| Compound | Symmetry | System | Method | Remark | Result | observed |
|---|---|---|---|---|---|---|
| Sn2S3Se | P-3m1 | lattice fixed to that of Mo2S3Se | PBE+D3(BJ) | - | density of states within about 0.4 eV of the Fermi level 0.481 states/eV per atom | - |
| Li2Cu2MoS4 | I-42m | - | PBE | doubtful | largest spin moment on one atom 1.318 μB | - |
| SnGeSe2 | Pmn21 | +2.4% biaxial strain in the (010) plane | HSE06@PBE | - | calculated smallest direct gap 1.370 eV | - |
| MnVN2 | R-3m | -3% axial strain along [11-20] at fixed cross-section | PBE | - | magnetic moment 0.78 μB per atom | - |
| Ti3Nb | Pm-3m | - | PET-OMAD-S (machine-learned potential) | - | formation energy 0.09 eV per atom | - |
| wurtzite zinc oxide | P63mc | - | LDA | - | hole mass (harmonic mean over directions) 0.413 m_e; shear modulus (Hill average) 40.30 GPa; Young's modulus (Hill average) 111.4 GPa; elastic constant C11 214.3 GPa; elastic constant C12 136.3 GPa | hole mass 0.59 m_e (overall value), shear modulus 44.2 GPa, Young's modulus 120 GPa (303 K), C11 210 GPa (single crystal), C12 117.7 GPa (300 K) |
| YLuSi2O7 | C2 | - | PBEsol | - | hole mass (harmonic mean over directions) 2.529 m_e | - |
| cubic bismuth stannate | - | +4.5% (001) biaxial strain | HSE06@PBE | - | calculated smallest direct gap 3.727 eV | - |
| PtGe3Se3Te | P4/mmm | - | BLYP | - | calculated band gap 0.00 eV | - |
| CdZnO2 | P-4m2 | - | LDA | - | volume 13.5 Å³ per atom | - |
| Mg3ZnS4 | P3m1 | - | LDA | - | hole mass (harmonic mean over directions) 0.583 m_e | - |
| Co2AsBr | P3m1 | 4 GPa | rVV10 | doubtful | lattice constant c 6.667 Å | - |
| AlNO4 | P21 | - | PBEsol | - | lowest optical phonon at the zone centre (negative if imaginary) 66.20 cm⁻¹; mean electronic relative permittivity 2.735; long-wavelength refractive index (mean over directions) 1.654 | - |
| BaYMn2O5 | P4/nmm | - | r²SCAN | - | calculated gap between filled and empty bands at the mesh's k-points, which can be wider than the band gap (0 if under 0.1 eV) 0.00 eV | - |
| SnSi3Ge4 | R3m | - | PBE | - | density of states within about 0.2 eV of the Fermi level 0.054 states/eV per atom | - |
| SiC3 | R3m | +1.5% (0001) biaxial strain | PBEsol | - | energy relative to the unstrained cell 7.254 meV/atom; mean in-plane stress, positive in tension 9.466 GPa | - |
| Zr2TiPdSi4 | Pm | +4.5% axial strain along [001] at fixed cross-section | PBEsol | - | density of states within about 0.2 eV of the Fermi level 0.423 states/eV per atom; energy relative to the unstrained cell 15.45 meV/atom; uniaxial stress, positive in tension 6.625 GPa | - |
| B2NAs | P-3m1 | lattice fixed to that of B2NP | LDA | - | density of states within about 0.2 eV of the Fermi level 0.183 states/eV per atom | - |
| MgZnO2 | P-6m2 | +0.8% uniaxial strain along [0001] | PBEsol+D3(BJ) | - | volume 11.0 Å³ per atom | - |
| Ba2RuTaO6 | Fm-3m | uniaxial strain ∥ [001]: +1% | PBEsol | - | density of states within about 0.2 eV of the Fermi level 0.353 states/eV per atom; spin polarisation near the Fermi level -75.27 %; largest spin moment on one atom 0.735 μB; energy relative to the unstrained cell 1.022 meV/atom; uniaxial stress, positive in tension 2.838 GPa | - |
| Ru4GeSi3 | R3 | +1.5% (11-20) biaxial strain | PBE | doubtful: the gap is so narrow that the bands may be crossed or inverted | calculated band gap 0.12 eV | - |
| WReS4 | P-6m2 | 6 GPa | optB88-vdW | - | volume 16.8 Å³ per atom | - |
| In2GeSiO7 | Cm | under biaxial strain of +3.6% in the (001) plane, other dimensions fixed | PBE | - | electron effective mass 0.25 electron masses | - |
| InGaPAs | Pmm2 | +0.75% (001) biaxial strain | PBE | - | lowest optical phonon at the zone centre (negative if imaginary) 66.04 cm⁻¹ | - |